1. Hf4N [Pm-3m]: r²SCAN density ρ 13.28 g/cm³, avg. NN distance r<sub>NN</sub> 2.436 angstrom, a 4.498 angstrom, first-shell ⟨d⟩ at the Hf site 2.870 angstrom
2. tetragonal TaAlPb<sub>2</sub>O<sub>6</sub> [P4/mmm]: r²SCAN enthalpy of formation -2.46 eV per atom
3. TiZrNi [I4mm]: GGA-PBEsol minimum optical phonon frequency ω<sub>min</sub> at the Γ point (imaginary modes negative) 141.6 1/cm
4. Zr6MoW3 [Amm2]: r²SCAN minimum optical phonon frequency ω<sub>min</sub> at the Γ point (imaginary modes negative) 49.73 1/cm
5. tetragonal PbZnP<sub>2</sub> [I-42d]: GAM average volume per atom 24.8 Å3/atom
6. monoclinic GaCuO<sub>2</sub> [C2/m]: r²SCAN a 5.153 angstrom, cell parameter along the b axis 2.973 angstrom, c 5.984 angstrom, density ρ 6.252 g/cm³, avg. NN distance r<sub>NN</sub> 1.890 angstrom, mean Cu–neighbor distance (2 nearest neighbors) 1.856 angstrom [observed: GaCuO2 (R-3m): density = 6.034 g/cm³ (X-ray)]
7. hexagonal CrGe<sub>2</sub> [P6<sub>2</sub>22]: r²SCAN enthalpy of formation 0.25 eV per atom
8. tetragonal Ag<sub>2</sub>SeI<sub>4</sub> [I4/m]: MACE-MPA-0 (machine-learned potential) average volume per atom 39.0 Å3/atom
9. orthorhombic InCo<sub>2</sub>B<sub>2</sub> [Cmmm]: r²SCAN average volume per atom 10.2 Å3/atom
10. trigonal Be<sub>5</sub>CaP<sub>4</sub> [P-3m1]: GGA-PBEsol average volume per atom 13.8 Å3/atom
11. triclinic ordered CdSn<sub>0.5</sub>Ge<sub>0.5</sub>Br<sub>4</sub> [P-1]: LDA (remark: doubtful: it includes the strain energy of another functional's geometry) formation energy referenced to the C2/m phases of CdGeBr<sub>4</sub> and CdSnBr<sub>4</sub> 3.417 meV atom⁻¹
12. tetragonal ordered Mg<sub>0.5</sub>Zn<sub>0.5</sub>Te [P-4m2]: PET-MAD-S 1.6 (machine-learned potential) average volume per atom 31.0 Å3/atom
13. tetragonal ZrBaN<sub>2</sub> [P4/nmm]: r²SCAN (remark: doubtful) κ<sub>L</sub>,c(300 K) 4.157 W/m-K
14. Cd2Ni3Si [R-3m], on the lattice of Mg2Ni3Si: PET-OMat-S (machine-learned potential) (remark: without LO-TO splitting) highest optical phonon frequency at Γ 414 1/cm
15. ScSeF [Cmcm]: r²SCAN average electron effective mass 2.02 mₑ
16. trigonal GaIn<sub>2</sub>As<sub>2</sub>Sb [P-3m1], +3.38% shear strain between [0001] and [1-100]: GGA-PBEsol (remark: doubtful: differences from other cells or methods may come from unequal k-meshes, smearings or other settings) orientationally averaged unscreened plasma frequency 6.138 eV, bulk resistivity × MFP, directional mean 12.87 10⁻¹⁶ Ω m²
17. Mo2SSe2Te [Pm]: r2SCAN+D3(BJ) (remark: doubtful) average electron effective mass 0.67 mₑ
18. trigonal AlLiCs<sub>2</sub>H<sub>6</sub> [P-3m1]: WC theoretical energy band gap 2.55 eV
19. orthorhombic AlInBP<sub>3</sub> [Pmn2<sub>1</sub>]: GGA-PBEsol minimum optical phonon frequency ω<sub>min</sub> at the Γ point (imaginary modes negative) 57.51 1/cm, orientation-averaged phonon thermal conductivity at 300 K 17.02 W/m-K, mean κ<sub>lat</sub> of the monoisotopic crystal at T = 300 K 17.11 W/m-K
20. orthorhombic ordered Sn<sub>0.25</sub>Ge<sub>0.75</sub> [Imm2]: GFN1-xTB (tight binding) maximum phonon frequency at Γ (simulation cell) 237.9 1/cm
21. cubic WNb<sub>3</sub> [Pm-3n], +1.12% shear strain between [001] and [110]: PET-OMat-S (machine-learned potential) (remark: without LO-TO splitting) highest optical phonon frequency at Γ 298 1/cm
22. monoclinic ZnNiNa<sub>2</sub>O<sub>4</sub> [P2/m], -1.2% uniaxial strain along [100]: r²SCAN largest Ni–ligand distance in the first coordination shell 1.927 angstrom, mean transverse normal strain 0.296 %
23. hexagonal Al<sub>3</sub>RuW<sub>2</sub> [P6<sub>3</sub>/mmc]: HSE12s+SOC theoretical energy band gap 0.00 eV
24. trigonal Sn6SSeTe4 [P3m1, No. 156]: rVV10 average volume per atom 31.6 Å3/atom
25. K2MgZnF6 [Fm-3m]: PET-MAD-S 1.6 (machine-learned potential) transverse elastic wave velocity in the polycrystal 3.538 km s⁻¹, Debye temperature Θ<sub>D</sub> from the average sound velocity 499.8 K
26. orthorhombic Co<sub>2</sub>Mo [Cmcm]: GGA-PBEsol (remark: without LO-TO splitting) highest optical phonon frequency at Γ 294 1/cm
27. Cd3HgZn2Te6 [P3m1]: evGW0@PBEsol theoretical direct band gap 0.940 eV
28. tetragonal SnCdPb<sub>2</sub>Te<sub>4</sub> [P4mm]: r²SCAN minimum optical phonon frequency ω<sub>min</sub> at the Γ point (imaginary modes negative) -42.47 1/cm
29. orthorhombic ordered Hf<sub>0.5</sub>Ti<sub>0.5</sub>N [Pmma]: GGA-PBEsol Debye temperature Θ<sub>D</sub> from the average sound velocity 598.1 K
30. HfCuSn [P63mc]: LDA density of electronic states g(E) within roughly 0.2 eV on either side of the Fermi level 0.394 states/eV per atom
31. monoclinic WNb<sub>6</sub> [C2/m]: N12 theoretical energy band gap 0.00 eV
32. monoclinic CrTiN<sub>2</sub> [C2/m]: LDA total magnetic moment per atom 0.50 μB per atom